Computed values

Formula & System & Functional & Remark & Reaction energy at infinite separation of the adsorbed species [eV] \\
\hline
the reaction CH3OH* → CH2OH* + H* on Ru(0001) precovered with 2.0 CH2CHCHCH2 per nm² & 1.02 nm² cell & RPBE//rev-vdW-DF2 & not checked against measurements & 0.06 \\
the reaction Ti(cyclo[CCHCHCHCH])(Cp)* → Ti(Cp)* + cyclo[CCHCHCHCH]* on Si/Ti-terminated Ti5Si3(0001) & - & r2SCAN+rVV10//rev-vdW-DF2 & this method puts whole depositions too far uphill; run without spin, with rev-vdW-DF2's change with spin added; the program warned about an electronic state; an adsorbate's ring lies on the surface, and has nearly left its metal & 0.02 \\